{"compound": "tetragonal strontium titanate", "system": "O vacancy diffusion, charge state +2", "method": "RPA+ on r²SCAN's orbitals", "remark": "not checked against measurements", "Em (shortest jump, 2.77 Å) [eV]": 0.55}
{"compound": "β-gallium oxide", "system": "P diffusing interstitially, charge state +5", "method": "r²SCAN", "remark": "In r2SCAN a form with the displaced host atom further from the guest, or the host further rearranged, lies up to 0.2 eV below the lowest compact form", "migration energy barrier along the [0 1 0] direction [eV]": 2.39, "upper limit on E_mig for 3D diffusion [eV]": 3.38}